Simulation summary

Formula, System, Method, Remark, Result
boron-doped wurtzite GaN (2.08% of cation sites), "stress-free, one Ga47BN48 SQS, most favourable unconstrained ferroelectric reversal path identified in a cell of 48 f.u.", LDA, not checked against measurements, switching barrier 120.8 meV per formula unit
polar Pca2₁ phase of HfO2 with 18.8 cat.% Fe and compensating vacancies on 4.69% of O sites, "fully relaxed, one Hf26Fe6O61 SQS, uniform shift-across (SA) switching path through Pbcm, O passing through the cation planes", PBEsol, not checked against measurements; an electronic state is unsure, "switching barrier 159.1 meV per formula unit; energy of the reversed state relative to the start, with the dopants left in place 11.3 meV per formula unit; spontaneous polarization (half the charge switched along c) 74.5 μC/cm²"
wurtzite GaN, "(0001) film at -3% biaxial strain, lowest unconstrained path found for polarization reversal in 48 formula units", PBEsol, not checked against measurements, switching barrier 139.1 meV per formula unit
gadolinium-doped wurtzite AlN (8.33% of cation sites), "(0001) film, 0% biaxial strain, Al44Gd4N48 SQS cell, homogeneous polarization switching via the h-BN-like structure", r²SCAN+rVV10, not checked against measurements, "switching barrier 424.7 meV per formula unit; energy of the reversed state relative to the start, with the dopants left in place 0.8 meV per formula unit"